At the GGA-PBE level, Ba1 Po6 U2 (space group Immm) shows a density of 9.08 g/cm³, a cohesive energy of 3.76 eV/atom and a states at Fermi level of 0.74 per eV per atom. According to r²SCAN, thortveitite-type In₂Si₂O₇ has a net magnetic moment of 0.0 μB/atom. At the HSE06+D3 level, Bi1 Ga1 Se1 Te2 (space group P3m1) shows a volume of 30 Å³/atom. At the GGA-PBEsol level, Co1 Mn4 S8 (space group C2/m) shows a volume of 14 Å³/atom.